Simulation summary

Compound & Symmetry & System & Functional & Remark & ΔE$_{f}$ [eV/atom] \\
\hline
orthorhombic CsRbCd$_{2}$SbBi & Pmm2, no. 25 & (1,1) superlattice & PBEsol & - & -0.4 \\
monoclinic K$_{2}$BiSbS$_{2}$Te$_{2}$ & Pm, no. 6 & (1,1) superlattice & HSE06 & doubtful: it includes the strain energy of another functional's geometry & -0.7 \\
tetragonal CrCoGa & I4mm, no. 107 & - & RPA@r2SCAN & doubtful: it includes the strain energy of another functional's geometry & 0.0 \\
monoclinic Tl$_{2}$Ag$_{2}$SeS & P2$_{1}$/m, no. 11 & (2,2) superlattice & HSE06 & - & -0.3 \\
orthorhombic YZrNi$_{2}$Al & Imm2, no. 44 & - & PBEsol & - & -0.5 \\
hexagonal TaNbB$_{4}$ & P6/mmm, no. 191 & (2,2) superlattice & HSE06 & - & -0.8 \\
tetragonal Ru$_{2}$Ni$_{4}$Al$_{2}$C & P4/mmm, no. 123 & - & PBEsol & - & -0.3 \\
hexagonal SrAuAs & P6$_{3}$/mmc, no. 194 & - & RPA@r2SCAN & - & -1.0 \\
trigonal ZrVPt$_{4}$Ga$_{2}$ & P$\bar{3}$m1, no. 164 & (2,2) superlattice & PBEsol & - & -0.7 \\
tetragonal WMoRu$_{2}$ & P4/mmm, no. 123 & - & LDA & doubtful: it includes the strain energy of another functional's geometry & 0.1 \\
trigonal strontium astatide & P$\bar{3}$m1, no. 164 & - & r2SCAN+D3(BJ) & - & -2.0 \\
Ni2PdPtSi2 & P4mm & 1 + 1 superlattice & RPA@r2SCAN & - & -0.6 \\
tetragonal LaRuGe & P4/nmm, no. 129 & - & r2SCAN & - & -0.7 \\
SrMgCu2 & P4/mmm & - & PET-OMat-S (machine-learned potential) & - & 0.0 \\
monoclinic SiGeSe$_{2}$S$_{2}$ & P2$_{1}$, no. 4 & (2,2) superlattice & MS-PBEl & doubtful: it includes the strain energy of another functional's geometry & -0.4 \\
ZrPd2Ga & P63/mmc & - & HSE06 & doubtful: it includes the strain energy of another functional's geometry & -0.9 \\
monoclinic PdAuIn$_{3}$ & P2/m, no. 10 & (1,1) superlattice & optB88-vdW & doubtful: it includes the strain energy of another functional's geometry & -0.2 \\
orthorhombic CoCuF$_{4}$ & Cmmm, no. 65 & (1,1) superlattice & vdW-DF-cx & doubtful: it includes the strain energy of another functional's geometry & -1.7 \\
rhombohedral Sc$_{3}$B & R$\bar{3}$m, no. 166 & - & RPA@r2SCAN & doubtful: it includes the strain energy of another functional's geometry & 0.0 \\
rhombohedral Sc$_{2}$Os$_{3}$Co & R$\bar{3}$m, no. 166 & - & HSE06 & - & -0.4 \\
tetragonal ZrV$_{2}$Mn & P4/mmm, no. 123 & - & RPA@r2SCAN & - & 0.0 \\
YPtSiGe & Amm2 & 1 + 1 superlattice & PBEsol & - & -0.9 \\
LuScH2Br4 & P-3m1 & superlattice with a 2 + 2 repeat & vdW-DF-C09 & doubtful: it includes the strain energy of another functional's geometry & -1.9 \\
tetragonal Ti$_{4}$Mo & I4/m, no. 87 & - & r2SCAN & - & 0.0 \\